Computed values

reaction AlCl2(OSiH3)(g) → AlCl(OSiH3)(g) + Cl(g) | CCSD(T)//ωB97X-D3(BJ) (remark: not checked against measurements) | BDE at 0 K 5.02 eV